At the PBEsol level, an atomically thin sheet of S4VZr shows a work function of 5.78 eV. At the SCAN level, monoclinic N3NbTa5 (space group Cm) shows a density of states within about 0.2 eV of the Fermi level of 0.342 states/eV per atom. According to GFN1-xTB (tight binding), SnGe (space group P63mc) (at 4.5 GPa) has a volume of 26.6 Å³/atom. At the MACE-MPA-0 (machine-learned potential) level, orthorhombic chromium tantalate (CrTaO4) (space group Cmmm) (-1% biaxial strain in the (001) plane) (remark: without LO-TO splitting) shows a top optical phonon of 816 cm-1. At the MACE-MPA-0 (machine-learned potential) level, yavapaiite-type BaMoO8P2 (+1% uniaxial strain along [001]) shows an energy relative to the unstrained cell of 0.380 meV/atom and a uniaxial stress, positive in tension of 0.826 GPa. According to r2SCAN, triclinic silver(I) carbonate (Ag2CO3) (space group P-1) (on the lattice of Na2CO3) has a mean electron mass of 0.53 m_e. At the GLLB-SC level, trigonal Be5Cd3Hg3S12Zn (space group P31m) shows a mean electron mass of 0.23 m_e. At the HSE06 level, tetragonal ordered GaP0.5As0.5 (space group P-4m2) (on the lattice of Al2PAs) shows a calculated smallest direct gap of 1.746 eV. Measurements on GaP0.5As0.5 (alloy, F-43m) find a smallest direct gap of 2.04 eV (polycrystal, 1e+17 carriers per cm³, 300 K, electroreflectance).